First-principles data

Q: What does PBEsol give for CuPt-ordered Ga2PAs [R3m, No. 160]?
A: The atomic volume is 21.4 Å3/atom.

Q: What does PBE+D3(BJ) give for AlB5N6 [Amm2, No. 38] (at 3 gigapascals)?
A: The theoretical smallest valence-to-conduction band gap at the same k-point is 2.711 eV.